A Si dopant on an Al site (SiAl) in rhombohedral Al7GaO12 (R-3) (site 6c at 0 0 0.35, in the growth that favours it most) was studied in r²SCAN with HSE06 band edges (remark: further charges may be stable), where its formation energy with Fermi level in mid gap equals 0.82 eV.
An Al dopant on a Ti site (AlTi) in rhombohedral Ti3WP6O24 (R3) (site 3a at 0 0 0, in the growth that favours it most) was studied in r²SCAN with HSE06 band edges (remark: further charges may be stable), where its formation energy with Fermi level in mid gap equals 0.83 eV.
A Pb dopant on a Bi site (PbBi) in triclinic Ta2Bi4O11 (P-1) (site 2i at 0.07 0.05 0.32, in the growth that favours it most) was studied in r²SCAN with HSE06 band edges, where its formation energy with Fermi level in mid gap equals -0.15 eV.
Within r²SCAN with HSE06 band edges, As on Te's site in AgAsTeO6 (P-31c) (in equilibrium with the phases into which the crystal would decompose) (remark: further charges may be stable) is found to have a formation energy with Fermi level in mid gap of 0.55 eV.